Calculated properties

PBE gives tetragonal La<sub>2</sub>NiZnSb<sub>4</sub> (P-4m2, tetragonal) (at 8 GPa) a computed band gap of 0.00 eV.
PBE gives orthorhombic AlB<sub>5</sub>P<sub>6</sub> (Amm2, orthorhombic) (at 3 GPa) a computed band gap of 0.00 eV.
GFN1-xTB (tight binding) predicts that monoclinic Ge<sub>9</sub>Si<sub>7</sub> (Pm, monoclinic) (+2.4% biaxial strain in the (100) plane, other dimensions held) has a computed band gap of 0.15 eV.
HSE06@PBE gives tetragonal CaPbZrHfO<sub>6</sub> (I-4, tetragonal) (on the lattice of SrPbZrHfO6) a computed band gap of 4.70 eV.
SCAN gives orthorhombic PtPdSi<sub>2</sub> (Pmn2<sub>1</sub>, orthorhombic) (+2.4% biaxial strain in the (100) plane) a computed band gap of 0.00 eV.
HSE06@PBE predicts that tetragonal Sr<sub>2</sub>ZrSnO<sub>6</sub> (P4mm, tetragonal) has a computed band gap of 4.37 eV.
revPBE predicts that GaY2BBi4 (P3m1) has a computed band gap of 0.00 eV.
LAK predicts that rhombohedral Hf<sub>2</sub>V<sub>3</sub>N<sub>5</sub> (R-3m, rhombohedral) (+1.6% biaxial strain in the (0001) plane, other dimensions held) has a computed band gap of 0.00 eV.